Computed values

Calculations on HfNbSi2C4 (P3m1, #156) with hybrid DFT (HSE06) yield a mean density of states in a window of roughly ±0.2 eV centred on EF of 0.304 states/eV per atom.
With r2SCAN+SOC, we obtain for RhAl5 (P-3m1, #164) a mean density of states in a window of roughly ±0.2 eV centred on EF of 0.437 states/eV per atom.
With DFT (PBEsol), we obtain for CrRuFe2 (P4/mmm) (remark: doubtful) a mean density of states in a window of roughly ±0.2 eV centred on EF of 1.141 states/eV per atom, an avg. Fermi velocity vF of 3.434 10⁵ m/s, a degree of spin polarisation around EF of -32.90 %, a maximum local spin moment of 1.300 μ_B, a magnetocrystalline anisotropy energy (positive for an easy axis) of -0.019 meV/atom and a magnetocrystalline anisotropy energy density (positive for an easy axis) of -0.274 MJ/m³.
Calculations on Ti3V2Hf3 (Immm, #71) (P = 8 GPa) with DFT (PBEsol) yield a mean density of states in a window of roughly ±0.2 eV centred on EF of 1.664 states/eV per atom.
Calculations on Sr2IrPtGa4 (Amm2, #38) ((001) in-plane biaxial strain of +1.5%, no out-of-plane cell relaxation) with DFT (PBEsol) yield a mean density of states in a window of roughly ±0.2 eV centred on EF of 0.436 states/eV per atom, an E_strained − E_unstrained of 5.096 meV/atom and a half-trace of the in-plane stress tensor (compression negative) of 2.695 GPa.
Calculations on Sc4Au3Cu (P4/mmm) with DFT (LDA) yield a mean density of states in a window of roughly ±0.2 eV centred on EF of 0.797 states/eV per atom.
With DFT (LDA), we obtain for Hf2ZrSe4Te2 (Cm, #8) a mean density of states in a window of roughly ±0.2 eV centred on EF of 0.174 states/eV per atom.
Calculations on Ti2Se3 (R-3m, #166) (+1% [11-20] uniaxial strain) with HISS yield a mean density of states in a window of roughly ±0.2 eV centred on EF of 0.407 states/eV per atom.
Calculations on Fe3Pt2 (P63/mmc) with DFT (PBEsol) yield a mean density of states in a window of roughly ±0.2 eV centred on EF of 0.974 states/eV per atom, a degree of spin polarisation around EF of -80.95 % and a maximum local spin moment of 3.158 μ_B.
Calculations on BaSrIn2 (R3m) with DFT (r2SCAN) yield a mean density of states in a window of roughly ±0.2 eV centred on EF of 0.323 states/eV per atom, an avg. Fermi velocity vF of 2.151 10⁵ m/s, a Hill-averaged shear modulus GH of 12.25 GPa, an isotropic Young's modulus in the Voigt–Reuss–Hill (VRH) scheme of 30.17 GPa, a second-order elastic constant C11 of 42.34 GPa and a second-order elastic constant C12 of 18.11 GPa.
Calculations on ScPt5Sb (P4/mmm, #123) (P = 4.5 GPa) with DFT (r2SCAN) yield a mean density of states in a window of roughly ±0.2 eV centred on EF of 0.145 states/eV per atom.
Calculations on HfIrNi (Cmcm, #63) with DFT (PBEsol) yield a mean density of states in a window of roughly ±0.2 eV centred on EF of 0.703 states/eV per atom, a Hill-averaged shear modulus GH of 73.46 GPa, an isotropic Young's modulus in the Voigt–Reuss–Hill (VRH) scheme of 198.3 GPa, a VRH Poisson's ratio of 0.350, a longitudinal wave speed cL in a polycrystal of 4.537 km/s and a transverse sound velocity vt of the polycrystalline aggregate of 2.179 km/s.
Calculations on Hg7Al (Fm-3m, #225) with DFT (PBEsol) yield a mean density of states in a window of roughly ±0.2 eV centred on EF of 0.305 states/eV per atom, a Hill-averaged shear modulus GH of 4.77 GPa, an isotropic Young's modulus in the Voigt–Reuss–Hill (VRH) scheme of 13.79 GPa, a second-order elastic constant C11 of 46.68 GPa, a second-order elastic constant C12 of 39.98 GPa and a second-order elastic constant C44 of 6.04 GPa.
With DFT (PBEsol), we obtain for A15 niobium-germanium (Pm-3n, #223) (-1% equibiaxial strain in (111)) (remark: doubtful: the cells may differ in a second way, such as a distortion that only some of them made, so their differences needn't come from the stated change) a mean density of states in a window of roughly ±0.2 eV centred on EF of 1.294 states/eV per atom, an E_strained − E_unstrained of 1.574 meV/atom and a half-trace of the in-plane stress tensor (compression negative) of -2.362 GPa.
With DFT (r2SCAN), we obtain for Pd4Ni5 (I4/m, #87) a mean density of states in a window of roughly ±0.2 eV centred on EF of 0.815 states/eV per atom, a degree of spin polarisation around EF of -69.47 % and a maximum local spin moment of 0.991 μ_B.
Calculations on TaPt2Se4STe (Cm, #8) with hybrid DFT (HSE06) yield a mean density of states in a window of roughly ±0.2 eV centred on EF of 0.216 states/eV per atom.